{"compound": "baddeleyite-type hafnia", "system": "B in an interstitial position (B_i), total spin moment of 1 μB in the 0 charge state and 0 μB in the -1 charge state", "method": "HSE", "remark": "one charge is never the lowest (negative U); one vibration describes it poorly; the host also self-traps holes; such barriers missed their lab check, and real ones can be far lower", "Marcus barrier for valence-band hole capture by the -1 charge state [eV]": 2.09}